Calculated properties

r²SCAN+rVV10 run on tin bismuth antimonide SnBiSb [P3m1, No. 156] finished: mean Sn Bader volume = 27.4 Å³, mean Bi Bader volume = 31.8 Å³, mean Sb Bader volume = 31.4 Å³
r²SCAN run on barium tin germanide Ba2SnGe2 [Cmmm, No. 65] finished: mean Ba Bader volume = 28.8 Å³, mean Sn Bader volume = 42.4 Å³, mean Ge Bader volume = 29.0 Å³